We ran LDA on the (110) surface of L21 TiFe$_2$Sn (6.3 Å thick film) (remark: doubtful) and found that its work function is 4.71 eV.
When the (010) surface of SnSiO$_4$ (space group Cmmm) (9.8 Å thick film) is calculated with GGA-PBE, the electron affinity is 5.74 eV.